Simulation summary

Formula, Space group, Theory, Remark, Result
Ba₂H₃At, P-3m1, r2SCAN, -, "electrons per atom (filled shells, Ba 5p) 6.0; band centre from the valence band top (filled shells, Ba 5p) -12.75 eV; electrons per atom (filled shells, H 1s) 1.6; band centre from the valence band top (filled shells, H 1s) -1.88 eV; electrons per atom (filled shells, At 6p) 5.7; band centre from the valence band top (filled shells, At 6p) -2.63 eV"
MgCaNa₂Sb₂, Pmc2₁, r2SCAN+rVV10, -, distance to the next valence band 0.11 eV
NpEu₆O₁₂, R-3, r2SCAN, -, electron mass (in the ab plane) 17 m_e; electron mass (along c) 29 m_e
Co₂La₃Ge₄, C2/m, r2SCAN, -, nearest neighbours (Co–Ge) 2.34 Å; nearest neighbours (La–Co) 3.07 Å; nearest neighbours (La–Ge) 3.17 Å
YBa₃As₃, P2₁/c, r2SCAN+rVV10 shifted to the HSE06 gap, -, refractive index at long wavelengths 2.69; electronic permittivity 7.24; refractive index at 589 nm 3.52; birefringence at long wavelengths 0.070; birefringence at 589 nm 0.400; onset of direct absorption at 1 per μm 2.05 eV
PdRhB, C2/m, r2SCAN, -, colour CIELAB (L*) 81; colour CIELAB (a*) 0.00; colour CIELAB (b*) 7; colour CIELAB (C*) 7
Ag5Se, Cmmm, r2SCAN, -, elastic constant (C44) 20.5 GPa; elastic constant (C55) 35.1 GPa; elastic constant (C66) 19.0 GPa
MoRbCl₆, Cm, r2SCAN+U+rVV10, -, shear modulus 5.5 GPa; Young's modulus 14.5 GPa; Poisson ratio 0.32; density 2.81 g/cm³; hydrostatic bulk modulus 12.9 GPa; universal anisotropy index 2.5
MnNiBa₂ClF₇, P2₁/m, r2SCAN+U, -, mean electron mass 17.00 electron masses
Pu₂CdO₈, C2/m, r2SCAN, -, electron density of states mass 14 m_e; effective density of conduction states at 300 K 1.3e+21 per cm³; distance to the next conduction band of its spin 0.00 eV; hole mass 3.9 m_e; hole density of states mass 3.7 m_e; effective density of valence states at 300 K 1.8e+20 per cm³
SnPtPdNi, P4/nmm, r2SCAN, -, plasma frequency 4.93 eV; rms Fermi velocity 5.47 ×10⁵ m/s; resistivity times mean free path 12.0 ×10⁻¹⁶ Ω m²; lowest plasma frequency 4.45 eV; highest plasma frequency 5.77 eV; resistivity times mean free path along best axis 9.32 ×10⁻¹⁶ Ω m²
AuBaSi, P2₁3, r2SCAN, -, colour CIELAB (L*) 71; colour CIELAB (a*) 2; colour CIELAB (b*) 0.00; colour CIELAB (C*) 2
Sn₄Au₃AgBa₂, P-4m2, r2SCAN, -, mean Bader basin volume (Ba) 27.2 Å³; mean Bader basin volume (Ag) 23.2 Å³; mean Bader basin volume (Au) 28.4 Å³; mean Bader basin volume (Sn) 25.1 Å³
VSrCsSe₄, P2₁/m, r2SCAN+rVV10, -, mean Bader charge (Cs) 0.82 e; mean Bader charge (Sr) 1.53 e; mean Bader charge (V) 1.42 e; mean Bader charge (Se) -0.94 e
Y4NiAg3, P4/mmm, r2SCAN, -, mean interband ε2 from 800 to 2500 nm 24
Pd12ZnSb3, P4/mmm, r2SCAN, -, elastic constant (C11) 223 GPa; elastic constant (C12) 128 GPa; elastic constant (C13) 135 GPa; elastic constant (C33) 206 GPa; elastic constant (C44) 65.6 GPa; elastic constant (C66) 53.8 GPa
GaPd₂La, Pnma, r2SCAN, "metallic, and in good metals electrons carry most of the heat", bulk over shear modulus 3.31; longitudinal sound speed 3.99 km/s; transverse sound speed 1.85 km/s; mean sound speed 2.09 km/s; Debye temperature 229 K; minimum lattice thermal conductivity 0.58 W/(m K)
Sn₂Nb, Fddd, r2SCAN, -, states at Fermi level with spin-orbit coupling 0.53 per eV per atom
C₂₆H₃₀Cu₂N₄O₁₀, P-1, HSE06, -, calculated least direct gap 4.00 eV
Ga₄Zn₂Ta, I4/mmm, r2SCAN, -, absorption of a small sphere in water (400 to 700 nm) 13 μm²/μm³; absorption of a small sphere in water (700 to 1350 nm) 6.0 μm²/μm³
yttrium dichloride, R3m, r2SCAN+rVV10, -, shear modulus 16.1 GPa; Young's modulus 40.4 GPa; Poisson ratio 0.26; density 3.48 g/cm³; hydrostatic bulk modulus 23.1 GPa; universal anisotropy index 3.1
PtFePbO₆, P-3, r2SCAN, -, nearest neighbours (Fe–O) 1.81 Å; nearest neighbours (Pt–O) 1.97 Å; nearest neighbours (Pb–O) 2.22 Å
IrRuSrGe₂, I-4m2, r2SCAN, -, interband ε2 (0.5 eV) 19; interband ε2 (0.75 eV) 10; interband ε2 (1 eV) 12; interband ε2 (1.25 eV) 16; interband ε2 (1.5 eV) 17; interband ε2 (2 eV) 15
Au₂Ir₃La₆, C2/m, r2SCAN, -, width of hyperbolic range 0.00 eV; mean interband ε2 from 800 to 2500 nm 36